Computed values

Formula & Space group & Functional & Remark & Result \\
\hline
tetragonal RhPdZnGe & P4mm, no. 99 & DFT-PBEsol & - & elastic modulus C$_{44}$ 41.15 GPa; Drude ħω_p (rms average over x, y and z) 4.520 eV; Drude plasma frequency for light polarized in the basal plane 4.939 eV; Drude ħω_p (c-axis component) 3.537 eV; (ρλ)_avg over directions 12.36 10⁻¹⁶ Ω m²; basal-plane resistivity scaling figure of merit (ρ$_{0λ}$) 10.49 10⁻¹⁶ Ω m² \\
MnCdZnO3 & P-3m1 & SevenNet-l3i5 (machine-learned potential) & not the ground state & elastic modulus C$_{44}$ 44.30 GPa; VRH Poisson's ratio 0.361; v$_{L}$ (polycrystal) 5.500 km/s; shear sound speed (polycrystalline) 2.567 km/s; Debye temperature Θ$_{D}$ from the average sound velocity 378.8 K \\
trigonal Hf$_{2}$Zr$_{3}$N$_{4}$ & P-3m1, no. 164 & SevenNet-0 (machine-learned potential) & doubtful: the cell is unstable against strain in DFT & elastic modulus C$_{44}$ 51.47 GPa; VRH Poisson's ratio 0.350; v$_{L}$ (polycrystal) 5.286 km/s; shear sound speed (polycrystalline) 2.537 km/s; Debye temperature Θ$_{D}$ from the average sound velocity 356.6 K \\
W2IrNi & P4/mmm & PET-OMAD-S (machine-learned potential) & - & elastic modulus C$_{44}$ 186.0 GPa; VRH Poisson's ratio 0.295; v$_{L}$ (polycrystal) 5.107 km/s; shear sound speed (polycrystalline) 2.752 km/s; Debye temperature Θ$_{D}$ from the average sound velocity 380.5 K \\
tetragonal ScTiPt$_{4}$Al$_{2}$ & P4/mmm, no. 123 & MACE-MPA-0 (machine-learned potential) & doubtful: it relaxed to a cell whose proportions differ from the given one's by over 8% & elastic modulus C$_{44}$ 78.20 GPa; VRH Poisson's ratio 0.380; v$_{L}$ (polycrystal) 4.404 km/s; shear sound speed (polycrystalline) 1.936 km/s; Debye temperature Θ$_{D}$ from the average sound velocity 260.1 K \\
trigonal BaIn$_{2}$H$_{2}$ & P-3m1, no. 164 & PET-OMAD-S (machine-learned potential) & - & elastic modulus C$_{44}$ 27.94 GPa; VRH Poisson's ratio 0.179; v$_{L}$ (polycrystal) 3.363 km/s; shear sound speed (polycrystalline) 2.103 km/s; Debye temperature Θ$_{D}$ from the average sound velocity 253.5 K \\
tetragonal YCuOS & P4/nmm, no. 129 & PET-OMat-S (machine-learned potential) & - & elastic modulus C$_{44}$ 26.71 GPa; VRH Poisson's ratio 0.314; v$_{L}$ (polycrystal) 5.144 km/s; shear sound speed (polycrystalline) 2.678 km/s; Debye temperature Θ$_{D}$ from the average sound velocity 359.7 K \\
hexagonal CdWN$_{2}$ & P6$_{3}$mc, no. 186 & PET-OMat-S (machine-learned potential) & - & elastic modulus C$_{44}$ 46.66 GPa; VRH Poisson's ratio 0.292; v$_{L}$ (polycrystal) 5.124 km/s; shear sound speed (polycrystalline) 2.777 km/s; Debye temperature Θ$_{D}$ from the average sound velocity 400.0 K \\
Cu2Pt3 & P-3m1 & EAM (force field) & - & elastic modulus C$_{44}$ 43.83 GPa; VRH Poisson's ratio 0.426; v$_{L}$ (polycrystal) 3.803 km/s; shear sound speed (polycrystalline) 1.362 km/s; Debye temperature Θ$_{D}$ from the average sound velocity 191.7 K \\
hexagonal Al$_{3}$PAs$_{2}$ & P6$_{3}$mc, no. 186 & GFN1-xTB (tight binding) & - & elastic modulus C$_{44}$ 24.90 GPa; VRH Poisson's ratio 0.303; theoretical Vickers hardness (H$_{v}$, empirical model) 4.687 GPa; v$_{L}$ (polycrystal) 5.707 km/s; shear sound speed (polycrystalline) 3.035 km/s; Debye temperature Θ$_{D}$ from the average sound velocity 363.1 K \\
tetragonal AuCuIn$_{2}$Te$_{4}$ & I-42m, no. 121 & WC & - & elastic modulus C$_{44}$ 24.74 GPa; VRH Poisson's ratio 0.345; v$_{L}$ (polycrystal) 3.346 km/s; shear sound speed (polycrystalline) 1.628 km/s; Debye temperature Θ$_{D}$ from the average sound velocity 173.5 K \\
rhombohedral Ba$_{3}$SeO$_{6}$ & R-3, no. 148 & PET-OMat-S+D3(BJ) (machine-learned potential) & - & elastic modulus C$_{44}$ 37.45 GPa; VRH Poisson's ratio 0.377; v$_{L}$ (polycrystal) 4.731 km/s; shear sound speed (polycrystalline) 2.102 km/s; Debye temperature Θ$_{D}$ from the average sound velocity 279.2 K \\
trigonal Ga$_{5}$AlSb$_{5}$As & P3m1, no. 156 & PET-MAD-S 1.6 (machine-learned potential) & - & elastic modulus C$_{44}$ 27.06 GPa; VRH Poisson's ratio 0.246; theoretical Vickers hardness (H$_{v}$, empirical model) 4.899 GPa; v$_{L}$ (polycrystal) 4.280 km/s; shear sound speed (polycrystalline) 2.483 km/s; Debye temperature Θ$_{D}$ from the average sound velocity 270.6 K \\
tetragonal LaOs$_{2}$Al$_{2}$B & P4/mmm, no. 123 & MACE-MPA-0 (machine-learned potential) & - & elastic modulus C$_{44}$ 66.89 GPa; VRH Poisson's ratio 0.269; v$_{L}$ (polycrystal) 5.304 km/s; shear sound speed (polycrystalline) 2.981 km/s; Debye temperature Θ$_{D}$ from the average sound velocity 384.7 K \\
cubic Rb$_{2}$AuCl & Fm-3m, no. 225 & DFT-PBEsol & - & elastic modulus C$_{44}$ 7.02 GPa; VRH Poisson's ratio 0.272; v$_{L}$ (polycrystal) 2.343 km/s; shear sound speed (polycrystalline) 1.311 km/s; Debye temperature Θ$_{D}$ from the average sound velocity 137.3 K \\
tetragonal BaSrGa$_{2}$ & P4/mmm, no. 123 & PET-MAD-S 1.6 (machine-learned potential) & - & elastic modulus C$_{44}$ 23.80 GPa; VRH Poisson's ratio 0.218; v$_{L}$ (polycrystal) 3.561 km/s; shear sound speed (polycrystalline) 2.138 km/s; Debye temperature Θ$_{D}$ from the average sound velocity 223.2 K \\